DFT-r2SCAN predicts that the sodium calcium aluminum fluoride NaCaAlF6 (P312) has a density of 2.97 g/cc, a signed distance to the hull of all other phases (positive above) of 22 meV atom⁻¹ and a cohesive energy of 5.14 eV atom⁻¹.
r2SCAN+rVV10 predicts that the strontium indium lead telluride Sr3In8Pb2Te3 (P4/mmm) has a calculated energy band gap of 0.00 eV.
r2SCAN+rVV10 predicts that pyrite-type CdSe2 (Pa-3) has a formation energy per atom of -0.47 eV atom⁻¹.
DFT-r2SCAN predicts that the iron nickel hydride FeNi3H (Pm-3m) has a density of 8.46 g/cc, a signed distance to the hull of all other phases (positive above) of 46 meV atom⁻¹, a cohesive energy of 4.25 eV atom⁻¹ and a DOS at EF of 0.29 per eV per atom.
phonons alone in PBEsol, at 300 K gives Ti2W4Tc intermetallic (I4/mmm) an electron mean free path at 300 K of 12.2 nm.
r2SCAN+rVV10 gives ordered ReSe0.75S1.25 (P1) an electron effective mass m* of 0.75 m_e.
DFT-r2SCAN predicts that the strontium lead sulfide Sr3PbS4 (P4/mmm) has a magnetization M of 0.00 μ_B/atom.
DFT-PBEsol predicts that the zirconium antimonide Zr3Sb (I-4) has an atomic volume of 22.4 A^3/atom.